Calculated properties

## BaBiF$_{6}$ in P4$_{2}$/mcm, #132
r2SCAN meta-GGA results
Ba 5p orbital occupancy per atom: 5.9
mean energy of the filled barium 5p states measured from the valence band edge: -10.25 eV
Bi 6s orbital occupancy per atom: 1.5
mean energy of the filled bismuth 6s states measured from the valence band edge: -7.78 eV
Bi 6p orbital occupancy per atom: 0.9
mean energy of the filled bismuth 6p states measured from the valence band edge: -4.76 eV